| Crystal | Symmetry | System | Functional | Result |
|---|---|---|---|---|
| spinel cadmium indium oxide | Fd-3m | -0.5% uniaxial strain along [001] | DFT-r2SCAN | strain energy 0.092 meV per atom; uniaxial normal stress (compression negative) -0.423 GPa |
| Ag2TeI4 | I4/m | +1.6% biaxial strain in the (100) plane | DFT-PBEsol | strain energy 1.516 meV per atom; average in-plane stress (tensile positive) 0.425 GPa |
| PoTeSe4 | P2/m | +5.4% shear strain between [100] and [010] | PET-MAD-S 1.6+D3(BJ) (machine-learned potential) | strain energy 5.760 meV per atom; shear stress 1.210 GPa |
| B3 aluminium antimonide | - | -1% uniaxial strain along [111] | DFT-r2SCAN | strain energy 0.916 meV per atom; uniaxial normal stress (compression negative) -0.997 GPa |
| Tl2HSeBr | P21/m | +2.4% biaxial strain in the (001) plane | DFT-PBEsol | strain energy 1.904 meV per atom; average in-plane stress (tensile positive) 0.462 GPa |
| Nowotny–Juza lithium zinc arsenide | - | -1% uniaxial strain along [110] | DFT-r2SCAN | strain energy 0.654 meV per atom; uniaxial normal stress (compression negative) -1.212 GPa |
| Sb2SO6 | C2/c | -2.25% biaxial strain in the (010) plane, other dimensions held | DFT-r2SCAN | strain energy 3.695 meV per atom; average in-plane stress (tensile positive) -1.997 GPa |
| ordered Sn0.25Si0.75 | P-3m1 | +4.5% uniaxial strain along [0001] | DFT-r2SCAN | strain energy 24.39 meV per atom; uniaxial normal stress (compression negative) 7.150 GPa |
| wurtzite cadmium monosulfide | P63mc | +2% uniaxial strain along [0001] | r²SCAN+D3(BJ) | strain energy 1.961 meV per atom; uniaxial normal stress (compression negative) 1.314 GPa |
| ordered Zr0.5Ti0.5S2 | P-3m1 | -1.5% biaxial strain in the (0001) plane | r²SCAN+rVV10 | strain energy 5.574 meV per atom; average in-plane stress (tensile positive) -2.781 GPa |
| Li3Cl2At | Imm2 | -1.2% biaxial strain in the (001) plane | DFT-PBEsol | strain energy 0.307 meV per atom; average in-plane stress (tensile positive) -0.167 GPa |
| Al2GeSe | I-42d | +3% biaxial strain in the (001) plane | DFT (LDA) | strain energy 11.16 meV per atom; average in-plane stress (tensile positive) 2.514 GPa |